First-principles data

Crystal & Symmetry & System & Functional & Remark & Result \\
\hline
TaWTi₆C₈ & P2/m & -0.75% uniaxial deformation along [010] & DFT-PBEsol & - & density of states N(E) averaged over approximately E_F ± 0.4 eV 0.263 states/eV per atom; E_strain 0.899 meV/atom; uniaxial stress (+ tensile, − compressive) -3.822 GPa \\
ordered InP₀.₇₅Sb₀.₂₅ & Cm & - & DFT (r2SCAN) & without LO-TO splitting & highest-frequency Γ mode without LO–TO splitting 323 cm⁻¹ \\